First-principles data

Within LDA, Tl₂Ga₂S₃Te in Pm, #6 (remark: doubtful: it relaxed to a cell whose proportions differ from the given one's by over 8%) is found to have a formation enthalpy of -0.4 eV/atom.

Within r²SCAN, La₂InTe in R3̄m, #166 is found to have a formation enthalpy of -1.2 eV/atom.

Within MS1, BaSrHfS₄ in P2₁/m, #11 (remark: doubtful: it includes the strain energy of another functional's geometry) is found to have a formation enthalpy of -2.0 eV/atom.

GaAlSe₂ in P6̄m2, #187 was studied in rev-vdW-DF2, where its formation enthalpy equals -0.7 eV/atom.